We ran r2SCAN meta-GGA on Bi2CaO4 (space group Fdd2) and found that its electron effective mass mn* (density of states) is 0.64 m_e, its CB effective density of states at 300 K is 1.3e+19 cm^-3, its energy of the next conduction band above the lowest one is 0.00 eV, its mh is 0.66 m_e, its density-of-states mass md* for holes is 1.2 m_e and its valence-band effective DOS at 300 K is 3.1e+19 cm^-3.

We ran r2SCAN meta-GGA on ErCuPb (space group P63mc) and found that its atomic volume is 22 Å3/atom.

We ran r2SCAN meta-GGA on O6PoSr3 (space group P2_1/c) and found that its electron effective mass is 0.87 m_e.

When Co2P2Y (space group P4/nmm) is calculated with r2SCAN meta-GGA, the number of 4d electrons per yttrium atom in filled states is 2.3, the number of 3d electrons per cobalt atom in filled states is 8.0, the centroid of the occupied Co 3d PDOS (EF = 0) is -2.06 eV, the number of 3p electrons per phosphorus atom in filled states is 3.7 and the centroid of the occupied P 3p PDOS (EF = 0) is -4.79 eV.